First-principles data

amorphous Ge39Te61 by r2SCAN+rVV10 (remark: a learned potential made the glass; this method failed its lab check; its conductivities tend to be low) → Allen-Feldman thermal conductivity (100 K) 0.146 W/(m K), Allen-Feldman thermal conductivity (150 K) 0.151 W/(m K), Allen-Feldman thermal conductivity (200 K) 0.153 W/(m K), Allen-Feldman thermal conductivity (250 K) 0.154 W/(m K), Allen-Feldman thermal conductivity (400 K) 0.156 W/(m K), Allen-Feldman thermal conductivity (500 K) 0.156 W/(m K)
Ge–Sb–Te glass (34 at.% Ge, 12 at.% Sb and 54 at.% Te) by r2SCAN+rVV10 (remark: a learned potential made the glass; this method failed its lab check; its conductivities tend to be low) → Allen-Feldman thermal conductivity (100 K) 0.152 W/(m K), Allen-Feldman thermal conductivity (150 K) 0.158 W/(m K), Allen-Feldman thermal conductivity (200 K) 0.161 W/(m K), Allen-Feldman thermal conductivity (250 K) 0.162 W/(m K), Allen-Feldman thermal conductivity (400 K) 0.163 W/(m K), Allen-Feldman thermal conductivity (500 K) 0.163 W/(m K)
hafnium aluminum oxide glass (Al/(Hf+Al) = 0.16) by r2SCAN+rVV10 (remark: a learned potential made the glass; this method failed its lab check; its conductivities tend to be low) → Allen-Feldman thermal conductivity (100 K) 0.399 W/(m K), Allen-Feldman thermal conductivity (150 K) 0.562 W/(m K), Allen-Feldman thermal conductivity (200 K) 0.692 W/(m K), Allen-Feldman thermal conductivity (250 K) 0.789 W/(m K), Allen-Feldman thermal conductivity (400 K) 0.949 W/(m K), Allen-Feldman thermal conductivity (500 K) 1.00 W/(m K)
amorphous Sb14Ge13Te73 by r2SCAN+rVV10 (remark: a learned potential made the glass; this method failed its lab check; its conductivities tend to be low) → Allen-Feldman thermal conductivity (100 K) 0.143 W/(m K), Allen-Feldman thermal conductivity (150 K) 0.149 W/(m K), Allen-Feldman thermal conductivity (200 K) 0.151 W/(m K), Allen-Feldman thermal conductivity (250 K) 0.152 W/(m K), Allen-Feldman thermal conductivity (400 K) 0.153 W/(m K), Allen-Feldman thermal conductivity (500 K) 0.153 W/(m K)
amorphous Sn36In35Zr17Zn12 oxide by r2SCAN+rVV10 (remark: a learned potential made the glass; this method failed its lab check; its conductivities tend to be low) → Allen-Feldman thermal conductivity (100 K) 0.446 W/(m K), Allen-Feldman thermal conductivity (150 K) 0.599 W/(m K), Allen-Feldman thermal conductivity (200 K) 0.707 W/(m K), Allen-Feldman thermal conductivity (250 K) 0.782 W/(m K), Allen-Feldman thermal conductivity (400 K) 0.898 W/(m K), Allen-Feldman thermal conductivity (500 K) 0.933 W/(m K)
tin zirconium oxide glass (Zr/(Sn+Zr) = 0.27) by r2SCAN+rVV10 (remark: a learned potential made the glass; this method failed its lab check; its conductivities tend to be low) → Allen-Feldman thermal conductivity (600 K) 0.970 W/(m K)
InSnWOx glass (In:Sn:W = 45:40:15) by r2SCAN+rVV10 (remark: a learned potential made the glass; this method failed its lab check; its conductivities tend to be low) → Allen-Feldman thermal conductivity (100 K) 0.398 W/(m K), Allen-Feldman thermal conductivity (150 K) 0.520 W/(m K), Allen-Feldman thermal conductivity (200 K) 0.605 W/(m K), Allen-Feldman thermal conductivity (250 K) 0.664 W/(m K), Allen-Feldman thermal conductivity (400 K) 0.756 W/(m K), Allen-Feldman thermal conductivity (500 K) 0.785 W/(m K)
Ge–As–Te glass (32 at.% Ge, 38 at.% As and 30 at.% Te) by r2SCAN+rVV10 (remark: a learned potential made the glass; this method failed its lab check; its conductivities tend to be low) → Allen-Feldman thermal conductivity (100 K) 0.149 W/(m K), Allen-Feldman thermal conductivity (150 K) 0.158 W/(m K), Allen-Feldman thermal conductivity (200 K) 0.162 W/(m K), Allen-Feldman thermal conductivity (250 K) 0.164 W/(m K), Allen-Feldman thermal conductivity (400 K) 0.166 W/(m K), Allen-Feldman thermal conductivity (500 K) 0.166 W/(m K)
SiPMgOx glass (Si:P:Mg = 70:16:14) by r2SCAN+rVV10 (remark: a learned potential made the glass; this method failed its lab check; its conductivities tend to be low) → Allen-Feldman thermal conductivity (100 K) 0.451 W/(m K), Allen-Feldman thermal conductivity (150 K) 0.625 W/(m K), Allen-Feldman thermal conductivity (200 K) 0.746 W/(m K), Allen-Feldman thermal conductivity (250 K) 0.831 W/(m K), Allen-Feldman thermal conductivity (400 K) 0.984 W/(m K), Allen-Feldman thermal conductivity (500 K) 1.04 W/(m K)
LaHfOx glass (La:Hf = 70:30) by r2SCAN+rVV10 (remark: a learned potential made the glass; this method failed its lab check; its conductivities tend to be low) → Allen-Feldman thermal conductivity (100 K) 0.428 W/(m K), Allen-Feldman thermal conductivity (150 K) 0.562 W/(m K), Allen-Feldman thermal conductivity (200 K) 0.652 W/(m K), Allen-Feldman thermal conductivity (250 K) 0.711 W/(m K), Allen-Feldman thermal conductivity (400 K) 0.796 W/(m K), Allen-Feldman thermal conductivity (500 K) 0.821 W/(m K)
amorphous Si90O10 at 2.385 g/cm³ by r2SCAN+rVV10 (remark: a learned potential made the glass; this method failed its lab check; its conductivities tend to be low) → Allen-Feldman thermal conductivity (100 K) 0.442 W/(m K), Allen-Feldman thermal conductivity (150 K) 0.580 W/(m K), Allen-Feldman thermal conductivity (200 K) 0.659 W/(m K), Allen-Feldman thermal conductivity (250 K) 0.705 W/(m K), Allen-Feldman thermal conductivity (400 K) 0.766 W/(m K), Allen-Feldman thermal conductivity (500 K) 0.782 W/(m K)
Si-O-N glass (N/(N+O) = 0.29) by r2SCAN+rVV10 (remark: a learned potential made the glass; the cells have voids; this method failed its lab check; its conductivities tend to be low) → Allen-Feldman thermal conductivity (100 K) 0.424 W/(m K), Allen-Feldman thermal conductivity (150 K) 0.626 W/(m K), Allen-Feldman thermal conductivity (200 K) 0.773 W/(m K), Allen-Feldman thermal conductivity (250 K) 0.881 W/(m K), Allen-Feldman thermal conductivity (400 K) 1.08 W/(m K), Allen-Feldman thermal conductivity (500 K) 1.15 W/(m K)
NbTeOx glass (Nb:Te = 71:29) by r2SCAN+rVV10 (remark: a learned potential made the glass; this method failed its lab check; its conductivities tend to be low) → Allen-Feldman thermal conductivity (600 K) 0.772 W/(m K)
Hf-Al-O-N glass (cation ratio Hf:Al = 80:20, N/(N+O) = 0.48) by r2SCAN+rVV10 (remark: a learned potential made the glass; this method failed its lab check; its conductivities tend to be low) → Allen-Feldman thermal conductivity (100 K) 0.375 W/(m K), Allen-Feldman thermal conductivity (150 K) 0.515 W/(m K), Allen-Feldman thermal conductivity (200 K) 0.629 W/(m K), Allen-Feldman thermal conductivity (250 K) 0.717 W/(m K), Allen-Feldman thermal conductivity (400 K) 0.866 W/(m K), Allen-Feldman thermal conductivity (500 K) 0.914 W/(m K)
Ge–Te–Se glass (23 at.% Ge, 44 at.% Te and 33 at.% Se) by r2SCAN+rVV10 (remark: a learned potential made the glass; this method failed its lab check; its conductivities tend to be low) → Allen-Feldman thermal conductivity (600 K) 0.126 W/(m K)
LaTeOx glass (La:Te = 27:73) by r2SCAN+rVV10 (remark: a learned potential made the glass; this method failed its lab check; its conductivities tend to be low) → Allen-Feldman thermal conductivity (600 K) 0.538 W/(m K)
amorphous Si56Al17Ge16Zr11 oxide by r2SCAN+rVV10 (remark: a learned potential made the glass; this method failed its lab check; its conductivities tend to be low) → Allen-Feldman thermal conductivity (100 K) 0.423 W/(m K), Allen-Feldman thermal conductivity (150 K) 0.572 W/(m K), Allen-Feldman thermal conductivity (200 K) 0.672 W/(m K), Allen-Feldman thermal conductivity (250 K) 0.744 W/(m K), Allen-Feldman thermal conductivity (400 K) 0.872 W/(m K), Allen-Feldman thermal conductivity (500 K) 0.918 W/(m K)
AlSiYLaOx glass (Al:Si:Y:La = 51:20:15:14) by r2SCAN+rVV10 (remark: a learned potential made the glass; this method failed its lab check; its conductivities tend to be low) → Allen-Feldman thermal conductivity (100 K) 0.416 W/(m K), Allen-Feldman thermal conductivity (150 K) 0.602 W/(m K), Allen-Feldman thermal conductivity (200 K) 0.737 W/(m K), Allen-Feldman thermal conductivity (250 K) 0.835 W/(m K), Allen-Feldman thermal conductivity (400 K) 0.996 W/(m K), Allen-Feldman thermal conductivity (500 K) 1.05 W/(m K)
C:H glass (11 at.% H, ρ = 2.505 g/cm³) by r2SCAN+rVV10 (remark: a learned potential made the glass; this method failed its lab check; its conductivities tend to be low) → Allen-Feldman thermal conductivity (100 K) 0.453 W/(m K), Allen-Feldman thermal conductivity (150 K) 0.841 W/(m K), Allen-Feldman thermal conductivity (200 K) 1.23 W/(m K), Allen-Feldman thermal conductivity (250 K) 1.58 W/(m K), Allen-Feldman thermal conductivity (400 K) 2.34 W/(m K), Allen-Feldman thermal conductivity (500 K) 2.64 W/(m K)
amorphous Ta58Zr42 oxide by r2SCAN+rVV10 (remark: a learned potential made the glass; this method failed its lab check; its conductivities tend to be low) → Allen-Feldman thermal conductivity (600 K) 0.970 W/(m K)
amorphous Zn55In37Sn8 oxide by r2SCAN+rVV10 (remark: a learned potential made the glass; this method failed its lab check; its conductivities tend to be low) → Allen-Feldman thermal conductivity (600 K) 0.864 W/(m K)
SiLaNbAlOx glass (Si:La:Nb:Al = 43:24:19:14) by r2SCAN+rVV10 (remark: a learned potential made the glass; this method failed its lab check; its conductivities tend to be low) → Allen-Feldman thermal conductivity (100 K) 0.360 W/(m K), Allen-Feldman thermal conductivity (150 K) 0.484 W/(m K), Allen-Feldman thermal conductivity (200 K) 0.572 W/(m K), Allen-Feldman thermal conductivity (250 K) 0.635 W/(m K), Allen-Feldman thermal conductivity (400 K) 0.746 W/(m K), Allen-Feldman thermal conductivity (500 K) 0.785 W/(m K)
amorphous In80Zr12Hf8 oxide by r2SCAN+rVV10 (remark: a learned potential made the glass; this method failed its lab check; its conductivities tend to be low) → Allen-Feldman thermal conductivity (100 K) 0.457 W/(m K), Allen-Feldman thermal conductivity (150 K) 0.608 W/(m K), Allen-Feldman thermal conductivity (200 K) 0.714 W/(m K), Allen-Feldman thermal conductivity (250 K) 0.786 W/(m K), Allen-Feldman thermal conductivity (400 K) 0.896 W/(m K), Allen-Feldman thermal conductivity (500 K) 0.928 W/(m K)
hafnium zirconium silicon oxide glass (Zr/(Hf+Zr+Si) = 0.28, Si/(Hf+Zr+Si) = 0.12) by r2SCAN+rVV10 (remark: a learned potential made the glass; this method failed its lab check; its conductivities tend to be low) → Allen-Feldman thermal conductivity (600 K) 0.993 W/(m K)
SiSrBaOx glass (Si:Sr:Ba = 58:35:7) by r2SCAN+rVV10 (remark: a learned potential made the glass; this method failed its lab check; its conductivities tend to be low) → Allen-Feldman thermal conductivity (100 K) 0.347 W/(m K), Allen-Feldman thermal conductivity (150 K) 0.433 W/(m K), Allen-Feldman thermal conductivity (200 K) 0.489 W/(m K), Allen-Feldman thermal conductivity (250 K) 0.529 W/(m K), Allen-Feldman thermal conductivity (400 K) 0.603 W/(m K), Allen-Feldman thermal conductivity (500 K) 0.630 W/(m K)
amorphous Zn68W20In12 oxide by r2SCAN+rVV10 (remark: a learned potential made the glass; this method failed its lab check; its conductivities tend to be low) → Allen-Feldman thermal conductivity (100 K) 0.381 W/(m K), Allen-Feldman thermal conductivity (150 K) 0.481 W/(m K), Allen-Feldman thermal conductivity (200 K) 0.546 W/(m K), Allen-Feldman thermal conductivity (250 K) 0.590 W/(m K), Allen-Feldman thermal conductivity (400 K) 0.659 W/(m K), Allen-Feldman thermal conductivity (500 K) 0.681 W/(m K)
Hf-Y-Al-Zr-O-N glass (cation ratio Hf:Y:Al:Zr = 40:23:21:16, N/(N+O) = 0.07) by r2SCAN+rVV10 (remark: a learned potential made the glass; this method failed its lab check; its conductivities tend to be low) → Allen-Feldman thermal conductivity (100 K) 0.417 W/(m K), Allen-Feldman thermal conductivity (150 K) 0.587 W/(m K), Allen-Feldman thermal conductivity (200 K) 0.713 W/(m K), Allen-Feldman thermal conductivity (250 K) 0.805 W/(m K), Allen-Feldman thermal conductivity (400 K) 0.953 W/(m K), Allen-Feldman thermal conductivity (500 K) 0.999 W/(m K)
Ag–Ge–Te glass (19 at.% Ag, 43 at.% Ge and 38 at.% Te) by r2SCAN+rVV10 (remark: a learned potential made the glass; this method failed its lab check; its conductivities tend to be low) → Allen-Feldman thermal conductivity (600 K) 0.189 W/(m K)
AlZrTaOx glass (Al:Zr:Ta = 56:39:5) by r2SCAN+rVV10 (remark: a learned potential made the glass; this method failed its lab check; its conductivities tend to be low) → Allen-Feldman thermal conductivity (600 K) 1.34 W/(m K)
amorphous In66Sn34 oxide by r2SCAN+rVV10 (remark: a learned potential made the glass; this method failed its lab check; its conductivities tend to be low) → Allen-Feldman thermal conductivity (100 K) 0.441 W/(m K), Allen-Feldman thermal conductivity (150 K) 0.576 W/(m K), Allen-Feldman thermal conductivity (200 K) 0.670 W/(m K), Allen-Feldman thermal conductivity (250 K) 0.736 W/(m K), Allen-Feldman thermal conductivity (400 K) 0.836 W/(m K), Allen-Feldman thermal conductivity (500 K) 0.865 W/(m K)
Ge–Sb–Te glass (21 at.% Ge, 13 at.% Sb and 66 at.% Te) by r2SCAN+rVV10 (remark: a learned potential made the glass; this method failed its lab check; its conductivities tend to be low) → Allen-Feldman thermal conductivity (600 K) 0.140 W/(m K)
silicon phosphorus oxide glass (P/(Si+P) = 0.23) by r2SCAN+rVV10 (remark: a learned potential made the glass; this method failed its lab check; its conductivities tend to be low) → Allen-Feldman thermal conductivity (100 K) 0.436 W/(m K), Allen-Feldman thermal conductivity (150 K) 0.604 W/(m K), Allen-Feldman thermal conductivity (200 K) 0.722 W/(m K), Allen-Feldman thermal conductivity (250 K) 0.808 W/(m K), Allen-Feldman thermal conductivity (400 K) 0.964 W/(m K), Allen-Feldman thermal conductivity (500 K) 1.02 W/(m K)